compound & case & method & remark & initial-state In 1s core-level binding energy shift relative to the In average in the defect-free film [eV] & initial-state In 1s core-level binding energy shift relative to the same atom in the defect-free structure [eV] \\
\hline
InGaZnO4 in a low-density amorphous state at 5.24 g/cm³ & In atom (bonded to 5 O; to 4 O without the defect; 3.40 Å from the defect) at an O vacancy (charge +2; the missing O was bonded to 1 In, 1 Ga and 1 Zn; nearest metals Zn at 2.2 Å, Ga at 3.0 Å, Zn at 3.4 Å, In at 3.4 Å and Zn at 3.4 Å) & r²SCAN & not checked against measurements; a learned potential made the glass; the structure isn't a minimum in HSE06; includes a lasting rearrangement of the glass; without the cell's charged background, about 0.2 eV higher per unit of positive charge; with the core hole its sign may differ & -0.24 & -0.20 \\